Mo(C6H6)2 on the bare molybdenum (110) surface, undissociated, 0.89 molecules/nm² by rev-vdW-DF2 (remark: partly dissociated, with a bond stretched by over 18%; at best metastable, as a reacted form is lower in r2SCAN+rVV10) → shortest Mo(ads)–Mo(surf) bond 2.69 Å